compound, symmetry, system, functional, E_vac − E_VBM [eV]
BaCdPF (100), "P4/nmm, tetragonal", 13.1 Å film, r2SCAN+D3(BJ), 3.69